DFT results

PET-MAD-S 1.6 (machine-learned potential) predicts that CGe4Si5 (space group Cm) has an incompressibility of 92 GPa. r²SCAN predicts that La6IrTe2 (lanthanum iridium telluride) (space group P-62m) has an incompressibility of 52 GPa.